Calculations on holes in Cu2BeGeS4 in I-42m with HSE06 + spin-orbit coupling yield a Seebeck coefficient at 900 K (doping 1e+18 per cm³) of 701 μV/K, a Seebeck coefficient at 900 K (doping 1e+19 per cm³) of 503 μV/K, a Seebeck coefficient at 900 K (doping 1e+20 per cm³) of 310 μV/K and a Seebeck coefficient at 900 K (doping 1e+21 per cm³) of 149 μV/K.